{"formula": "tetragonal Pt6CoMn", "sg": "P4mm", "xc": "GGA-PBEsol", "lattice constant a [Å]": 3.851, "lattice constant c [Å]": 7.714, "density [g/cm³]": 18.64, "mean distance to the nearest neighbour [Å]": 2.705, "shortest distance from Co to its first shell of neighbours [Å]": 2.691, "longest distance from Co to its first shell of neighbours [Å]": 2.729}
{"formula": "rhombohedral InSc3O6", "sg": "R3", "xc": "GGA-PBE", "mean electron effective mass [m_e]": 0.59}
{"formula": "SnSi7C8", "sg": "P3m1", "xc": "LDA", "mean electron effective mass [m_e]": 0.40}
{"formula": "Er3Mn11C4", "sg": "Cmmm", "xc": "GGA-PBE", "formation energy [eV/atom]": -0.1}